Computed values

gaseous CoCl2(py), name: dichloro(pyridine)cobalt; binary-encounter-Bethe (BEB) theory on Hartree-Fock orbitals with an ωB97M-V threshold (remark: not checked against measurements; its ionization threshold is unsure; Hartree-Fock's electronic state may differ from DFT's); ionization rate constant Kiz for Maxwellian electrons at Te = 2 eV 4.2e-16 m³/s; ionization rate constant Kiz for Maxwellian electrons at Te = 3 eV 3.7e-15 m³/s; ionization rate constant Kiz for Maxwellian electrons at Te = 5 eV 2.5e-14 m³/s; ionization rate constant Kiz for Maxwellian electrons at Te = 10 eV 1.3e-13 m³/s
SiClF2(ads) on the mixed Si–Ti termination of C54-TiSi2(131) (unit cell edges a < b < c); r²SCAN+rVV10//rev-vdW-DF2 (remark: the same calculation in rev-vdW-DF2 missed its lab check); formation energy (gas-phase reference states: HF, SiH4, HCl, H2) -5.41 eV
Ti(NH3)Br(ads) → Ti(NH3)(ads) + Br(ads) on TiN(100) with mixed N/Ti termination; harmonic transition-state theory on RPBE//rev-vdW-DF2; log10 of the rate constant of the forward reaction in s⁻¹ at 200 °C 2.1; log10 of the rate constant of the forward reaction in s⁻¹ at 300 °C 4.2; log10 of the rate constant of the forward reaction in s⁻¹ at 400 °C 5.7
quartz (silica) [P3221, no. 154], F_{i}-H_{i}, charge +1, spin 1/2, about C1 symmetry, nucleus: Si with 4 O at 1.60 to 1.81 Å and 1 F at 1.63 Å, 1.81 Å from the atom with the most spin; PBEsol on HSE06 geometries (remark: HSE06, which gave the structure, may spread the hole too far; the isotropic part lacks core polarization); isotropic part of the ²⁹Si hyperfine tensor 18.2 MHz; A_dip(²⁹Si) (A∥ = A_iso + 2A_dip) -0.91 MHz
gaseous Zr(iPr)Cl3⁺, doublet, cation of: trichloro(isopropyl)zirconium; ωB97X-D3(BJ); Hirshfeld charge q(Zr) 0.68 e; Hirshfeld partial charge of the i-Pr group 0.56 e; least positive chlorine partial atomic charge (Hirshfeld) -0.09 e; highest net charge on an individual chlorine atom from Hirshfeld population analysis -0.08 e; Hirshfeld spin density on Zr 0.17; Hirshfeld spin population on the isopropyl ligand 0.79
P42/nmc tetragonal Hf0.5Zr0.5O2, Co on 6.25% of cation sites, compensating O vacancies on 3.12% of O sites, zero stress, one Hf15Zr15Co2O62 special quasirandom structure (SQS); r²SCAN (remark: not checked against measurements); calculated band gap (counting any defect levels) 2.3 eV
ZrSiO4 [I41/amd], F migration by the interstitial mechanism, path: the lowest for long-range travel along one line, charge -1; HSE (remark: a rival form or path lies close; not checked against measurements); activation volume for migration (positive when the barrier increases with pressure) -0.5 Å³; strain derivative of the migration barrier for biaxial strain in the (001) plane (tensile positive) 47 meV/%; minimum strain derivative of the migration barrier over orientations, uniaxial stress along [100] (tensile strain positive) 0 meV/%; upper limit over orientations of the slope of hopping barrier versus tensile strain, uniaxial loading along [100] 45 meV/%
amorphous indium-zinc oxide (1:3 In:Zn), O atom (bonded to 1 In and 3 Zn; 2.86 Å from the defect) at an O vacancy holding one H (charge +1; as H on metal; the missing O was bonded to 2 In and 1 Zn; nearest metals Zn at 1.8 Å, In at 2.1 Å, Zn at 2.7 Å, In at 2.7 Å and Zn at 2.9 Å); HSE06 on r²SCAN geometries (remark: such values missed their lab check; a learned potential made the glass; includes a lasting rearrangement of the glass); nuclear quadrupole coupling constant C_Q of ¹⁷O 2.89 MHz
Si(100)-(2×1), with one H on each dimer atom, band of the rock of CH3 bonded to C (mixed with the rock of CH2 bonded to two C; rock of CH2 bonded to C and Si; the lower in wavenumber of 2 such; one mode per cell) at the reacting site after the step Si-H* + Si(nPr)(OMe)3 → Si-Si(nPr)(OMe)2* + MeOH, 1.2 nm² cell; r²SCAN+rVV10 (remark: the product may have lower forms); harmonic vibrational wavenumber ν̃ 794 cm^-1
monoclinic HfO2 [P21/c], interstitial Ti, charge +3, spin 1/2, about C1 symmetry, nucleus: Ti with 6 O at 1.89 to 2.67 Å and 2 Hf at 2.57 to 2.69 Å, part of the defect and with the most spin; PBEsol on HSE06 geometries (remark: transition-metal guests' couplings missed their lab check; much of the isotropic part may be the PAW potential's error; the orbital term is left out, and may be large); A_iso(⁴⁷Ti) 6.74 MHz
Al(C2H5)3F(ads) → Al(C2H5)2F(ads) + C2H5(ads) on mixed-terminated (Al/Ir) IrAl(110); rev-vdW-DF2 (remark: this method missed its lab check; a bond is so stretched that an adsorbate may be little more than its pieces); activation barrier relative to the adsorbed reactant 0.15 eV
Al(C2H5)3(ads) → Al(C2H5)2(ads) + C2H5(ads) on θ-CuAl2(001) (Al termination, acetylacetonate precoverage 2.2 nm⁻²), 1.83 nm² cell, acac: acetylacetonate; harmonic transition-state theory on optB88-vdW//rev-vdW-DF2 (remark: the same calculation in rev-vdW-DF2 missed its lab check on clean surfaces' barriers; the layer has a lower arrangement that the search missed; the surface itself rearranges; the layer rearranges into a higher form than its reference, and a lower one may exist; only an estimate, as no saddle converged; may be too fast, as any rise to the separated fragments isn't counted); log10(reaction probability per collision from the gas) at 300 °C, site blocking by the layer ignored -2.8